formula  symmetry  system  functional  remark  result
famatinite Cu3SbS4  I-42m  +3% biaxial strain in the (100) plane, other dimensions held  r2SCAN  -  density of electronic states g(E) within roughly 0.2 eV on either side of the Fermi level 0.199 states/eV per atom; average in-plane stress (σxx + σyy)/2 (tensile > 0) 4.328 GPa
rock salt lanthanum phosphide  Fm-3m, cubic  -  PW91+SOC  doubtful  density of electronic states g(E) within roughly 0.2 eV on either side of the Fermi level 0.085 states/eV per atom
Pb2ZrNbO6  Pmm2, orthorhombic  -  PBE  -  density of electronic states g(E) within roughly 0.2 eV on either side of the Fermi level 0.395 states/eV per atom
Cd2AsBr  P-6m2, hexagonal  at the lattice parameters of Cd2AsI  PBE  -  density of electronic states g(E) within roughly 0.2 eV on either side of the Fermi level 0.257 states/eV per atom; mean carrier speed at the Fermi energy 3.937 10⁵ m/s
TiNi (nitinol)  P-6m2, hexagonal  -  PBE  -  density of electronic states g(E) within roughly 0.2 eV on either side of the Fermi level 1.357 states/eV per atom; mean carrier speed at the Fermi energy 2.186 10⁵ m/s
Hf2P3I3  Pm  -  LDA  -  density of electronic states g(E) within roughly 0.2 eV on either side of the Fermi level 0.190 states/eV per atom
PbSi2CGe2  P3m1, trigonal  -  PBE  -  density of electronic states g(E) within roughly 0.2 eV on either side of the Fermi level 0.304 states/eV per atom; isotropic shear modulus μ (Hill approximation) 15.81 GPa; aggregate Young's modulus Y (VRH) 43.37 GPa; stiffness matrix element C11 119.5 GPa; stiffness matrix element C12 52.10 GPa; stiffness matrix element C13 23.76 GPa
hexagonal GaTe  P63/mmc  -  LDA  -  density of electronic states g(E) within roughly 0.2 eV on either side of the Fermi level 0.021 states/eV per atom; isotropic shear modulus μ (Hill approximation) 19.43 GPa; aggregate Young's modulus Y (VRH) 48.74 GPa; stiffness matrix element C11 81.21 GPa; stiffness matrix element C12 24.18 GPa; stiffness matrix element C13 14.68 GPa
NaSb  P4/mmm, tetragonal  at the lattice parameters of NaBi  PBEsol+SOC  -  density of electronic states g(E) within roughly 0.2 eV on either side of the Fermi level 0.375 states/eV per atom; mean carrier speed at the Fermi energy 9.558 10⁵ m/s
β-brass (ZnCu)  -  -  PBE  -  density of electronic states g(E) within roughly 0.2 eV on either side of the Fermi level 0.252 states/eV per atom; mean carrier speed at the Fermi energy 12.81 10⁵ m/s
hcp cadmium  -  at 6 gigapascals  r2SCAN  -  density of electronic states g(E) within roughly 0.2 eV on either side of the Fermi level 0.185 states/eV per atom; mean carrier speed at the Fermi energy 14.92 10⁵ m/s
CoCuIn  P3m1, trigonal  -  PBEsol  -  density of electronic states g(E) within roughly 0.2 eV on either side of the Fermi level 0.737 states/eV per atom
Ru4Pd  P-3m1, trigonal  -  LDA (VWN)  -  density of electronic states g(E) within roughly 0.2 eV on either side of the Fermi level 0.983 states/eV per atom
C15 yttrium dialuminide  -  -  WC  -  density of electronic states g(E) within roughly 0.2 eV on either side of the Fermi level 0.640 states/eV per atom
PrHg2  P6/mmm  +2.4% shear strain between [1-100] and [0001]  PBE  not the ground state  density of electronic states g(E) within roughly 0.2 eV on either side of the Fermi level 1.910 states/eV per atom; mean carrier speed at the Fermi energy 1.580 10⁵ m/s; spin polarisation near the Fermi level 78.66 %; maximum atom-resolved spin moment 2.255 Bohr magnetons; strain energy 0.710 meV atom⁻¹; shearing stress 0.387 GPa
Zr3VC4  Pm-3m, cubic  +1% (110) biaxial strain  PBE  -  density of electronic states g(E) within roughly 0.2 eV on either side of the Fermi level 0.358 states/eV per atom